N_O near the a-SiO2/a-InGaZnO4 interface, mixed Si/Zn coordination (2 Si, 1 Zn), 1.3 Å inside a-SiO2 from interface 1 / hybrid DFT (HSE06) (remark: one site in one model) / net spin moment (charge state +1): 0.00 μB / length of the N atom's shortest bond, to O (charge state +1): 1.550 Å / intrinsic atomic orbital (IAO) charge of the N atom (charge state +1): -0.75 e
arsenic on the gallium site near the Al2O3/arsenic-terminated GaAs(001) interface, 2.5 Å into GaAs from interface 2, lower As-terminated (001) GaAs against Al2O3, site bonded to 4 As / hybrid DFT (HSE06) (remark: one site in one model) / net spin moment (charge state +2): 0.00 μB / length of the As atom's shortest bond, to As (charge state +2): 2.410 Å / intrinsic atomic orbital (IAO) charge of the As atom (charge state +2): 0.31 e
W on Si's site near the interface of SiO2 on Si(001) (model 3), at a depth of 1.4 Å in amorphous SiO2 from interface 2, 4-fold coordinated by O / hybrid DFT (HSE06) (remark: one site in one model) / net spin moment (charge state 0): 0.00 μB / length of the W atom's shortest bond, to O (charge state 0): 1.849 Å / intrinsic atomic orbital (IAO) charge of the W atom (charge state 0): 1.40 e
complex of one nitrogen vacancy and 2 hydrogen atoms near the interface of SiO2 on the polar surfaces of Al0.25Ga0.75N, interface 1: metal-face Al0.25Ga0.75N(0001)/SiO2, 1.3 Å into Al0.25Ga0.75N / hybrid DFT (HSE06) (remark: one site in one model; the passivant doesn't stay bonded at the defect; the defect moves or rebonds away from this site; its depth differs with its charge) / net spin moment (charge state +2): 1 μB / largest Hirshfeld spin of one atom, on Ga (charge state +2): 0.43 μB
N on O's site near the interface of amorphous HfO2 on amorphous SiO2, 1.3 Å into the amorphous HfO2 from interface 1, at a site bonded to 3 Hf / hybrid DFT (HSE06) (remark: one site in one model) / net spin moment (charge state 0): 1 μB / length of the N atom's shortest bond, to Hf (charge state 0): 2.138 Å / intrinsic atomic orbital (IAO) charge of the N atom (charge state 0): -0.69 e / largest Hirshfeld spin of one atom, on N (charge state 0): 0.75 μB
O vacancy near the interface of HfO2/SiO2 on Si(001) (model 2), d = 0.6 Å into a-SiO2 from the second SiO2–HfO2 interface (#3), site coordinated by 1 Hf and 1 Si / hybrid DFT (HSE06) (remark: one site in one model) / net spin moment (charge state +1): 1 μB / shortest distance across the vacancy, Si-Hf (charge state +1): 3.54 Å / largest Hirshfeld spin of one atom, on Si (charge state +1): 0.54 μB
silicon dangling bond back-bonded to three N atoms with an O atom added, near the interface of Si3N4 on the polar faces of Al0.25Ga0.75N, interface 2, Al0.25Ga0.75N (000-1) (N face)/amorphous Si3N4, d = 1.0 Å into the Si3N4 / hybrid DFT (HSE06) (remark: one site in one model; the passivant also bonds to other atoms) / net spin moment (charge state -1): 0.00 μB / length of the O atom's shortest bond, to Si (charge state -1): 1.651 Å / intrinsic atomic orbital (IAO) charge of the O atom (charge state -1): -0.90 e
an O vacancy with added Cl near the interface of SiO2 on Si0.75Ge0.25(001) strained to Si, 0.3 Å into the Si0.75Ge0.25 from interface 1 / hybrid DFT (HSE06) (remark: one site in one model) / net spin moment (charge state 0): 1 μB / length of the Cl atom's shortest bond, to Si (charge state 0): 2.077 Å / intrinsic atomic orbital (IAO) charge of the Cl atom (charge state 0): -0.23 e / largest Hirshfeld spin of one atom, on Si (charge state 0): 0.45 μB
interstitial O near the interface of SiO2 on Si0.5Ge0.5(001) strained to Si, 1.9 Å into the amorphous SiO2 from interface 1, bonded to 2 Si at charge 0 / hybrid DFT (HSE06) (remark: one site in one model) / net spin moment (charge state 0): 0.00 μB / length of the O atom's shortest bond, to Si (charge state 0): 1.614 Å / intrinsic atomic orbital (IAO) charge of the O atom (charge state 0): -0.93 e
In on P's site near the interface of Al2O3 on In-terminated InP(001), 1.1 Å into the InP from interface 2, the lower cation-terminated (001) face of InP against Al2O3, at a site bonded to 4 In / hybrid DFT (HSE06) (remark: one site in one model) / net spin moment (charge state +1): 1 μB / length of the In atom's shortest bond, to O (charge state +1): 2.169 Å / intrinsic atomic orbital (IAO) charge of the In atom (charge state +1): 0.49 e / largest Hirshfeld spin of one atom, on In (charge state +1): 0.38 μB
interstitial H near the interface of amorphous HfO2 on monolayer WS2, 0.4 Å into the monolayer WS2 from interface 1, bonded to 1 O at charge +1, bonded to 1 Hf at charge -1 / HSE06+D3(BJ) (remark: one site in one model; its depth differs with its charge) / net spin moment (charge state -1): 0.00 μB / length of the H atom's shortest bond, to Hf (charge state -1): 1.910 Å / intrinsic atomic orbital (IAO) charge of the H atom (charge state -1): -0.37 e
one NO molecule on free-standing monolayer h-BN with a ten-atom hole (two fused rings) whose 8 rim atoms each carry one H, the relaxed defect's two sides differ, and one is called the upper, in its physisorption well on the way out below / HSE06-D3(BJ) on r2SCAN+rVV10 geometries / net spin moment: 1 μB / calculated gap between the filled and empty levels at Γ (in a periodic sheet of 94 atoms): 2.82 eV
interstitial-type H defect near the boundary of non-crystalline HfO2 on non-crystalline In2O3, depth of 0.6 Å in amorphous In2O3 from interface 1, 1 O neighbor(s) in charge state +1, 2 Hf and 1 In neighbor(s) in charge state -1 / hybrid DFT (HSE06) (remark: one site in one model) / net spin moment (charge state 0): 1 μB / intrinsic atomic orbital (IAO) charge of the H atom (charge state 0): 0.01 e / largest Hirshfeld spin of one atom, on H (charge state 0): 0.35 μB
N_Si–H complex near the Si(001)/HfO2 interface, top interface HfO2/Si(001), no. 1, 2.1 Å on the Si side / hybrid DFT (HSE06) (remark: one site in one model) / net spin moment (charge state 0): 0.00 μB
one NO molecule on freestanding 1H-MoS2 monolayer with a Mo-centred vacancy complex that removes all six bonded S, split apart and chemisorbed / rev-vdW-DF2 on r2SCAN+rVV10 geometries (remark: one such state, which may not be the lowest) / net spin moment: 1 μB
one Ne atom on free-standing monolayer h-BN with a triangular 16-atom hole (ten B and six N) whose 12 rim atoms are replaced by O, physisorption site on the upper side (defect sides inequivalent after relaxation) / r2SCAN+rVV10 / net spin moment: 0.00 μB
H interstitial near the SiO2/4H-SiC(11-20) interface, z = 0.1 Å into a-SiO2 (z = 0 at interface 1), nearest bonded atoms 1 C at q = +1 and 2 Si at q = -1 / hybrid DFT (HSE06) (remark: one site in one model) / net spin moment (charge state 0): 1 μB / length of the H atom's shortest bond, to C (charge state 0): 1.091 Å / intrinsic atomic orbital (IAO) charge of the H atom (charge state 0): 0.22 e / largest Hirshfeld spin of one atom, on Si (charge state 0): 0.65 μB
P_Si–H complex near the interface of HfO2/SiO2 on Si0.75Ge0.25(001) strained to Si, 7.3 Å inside Si0.75Ge0.25 from interface 1, the top Si0.75Ge0.25 (001) surface capped by SiO2 / hybrid DFT (HSE06) (remark: one site in one model) / net spin moment (charge state +1): 1 μB / largest Hirshfeld spin of one atom, on P (charge state +1): 0.33 μB
an O vacancy near the interface of amorphous La2O3 on amorphous SiO2, 2.4 Å into the amorphous La2O3 from interface 1, at a site bonded to 3 La / hybrid DFT (HSE06) (remark: one site in one model; a broken-symmetry spin state) / net spin moment (charge state -2): 0.00 μB / shortest distance across the vacancy, La-La (charge state -2): 3.81 Å / largest Hirshfeld spin of one atom, on La (charge state -2): -0.20 μB
Zn_Al near the a-Al2O3/a-In3GaZn2O8 interface, at a depth of 1.3 Å in amorphous Al2O3 from interface 1, 4-fold coordinated by O / hybrid DFT (HSE06) (remark: one site in one model) / net spin moment (charge state -1): 0.00 μB / length of the Zn atom's shortest bond, to O (charge state -1): 1.908 Å / intrinsic atomic orbital (IAO) charge of the Zn atom (charge state -1): 1.54 e
Cl on Se's site beside a vacancy of Se in the same plane in free-standing monolayer 2H-MoSe2 / hybrid DFT (HSE06) (remark: may be a broken-symmetry spin state; such sites, shapes and spins missed their lab check) / net spin moment (charge 0): 1 μB
a Ga dangling bond (backed by three N) with added Cl near the interface of SiO2 on the polar faces of GaN, 0.6 Å into the GaN from interface 1, the Ga face, (0001), of GaN against SiO2 / hybrid DFT (HSE06) (remark: one site in one model; the passivant doesn't stay bonded at the defect; the defect moves or rebonds away from this site) / net spin moment (charge state 0): 0.00 μB / length of the Cl atom's shortest bond, to Ga (charge state 0): 2.262 Å / intrinsic atomic orbital (IAO) charge of the Cl atom (charge state 0): -0.15 e
•C≡Si3 center with Cl added close to the interface of Al2O3 with (0001)-oriented 4H-SiC, 1.1 Å inside 4H-SiC from interface 2, Al2O3/4H-SiC on the (000-1) C face / hybrid DFT (HSE06) (remark: one site in one model; the passivant doesn't stay bonded at the defect; the defect moves or rebonds away from this site; its depth differs with its charge) / net spin moment (charge state -1): 1 μB / length of the Cl atom's shortest bond, to Al (charge state -1): 2.287 Å / intrinsic atomic orbital (IAO) charge of the Cl atom (charge state -1): -0.08 e / largest Hirshfeld spin of one atom, on C (charge state -1): 0.58 μB
vacancy on a Mo site near the interface of amorphous HfO2 on monolayer MoS2, in monolayer MoS2, 3.1 Å from interface 2, coordinated by 6 S / HSE06+D3(BJ) (remark: one site in one model; the carrier is trapped on other atoms nearby) / net spin moment (charge state -1): 1 μB / shortest distance across the vacancy, S-S (charge state -1): 2.03 Å / largest Hirshfeld spin of one atom, on Mo (charge state -1): 0.57 μB